Calculated properties

Within r2SCAN+D3(BJ)-ATM, a (10-10) slab of B3Ru2 in P6_3/mmc, #194 (thickness t = 5.0 Å) is found to have an E_surf of 2.9 J m⁻².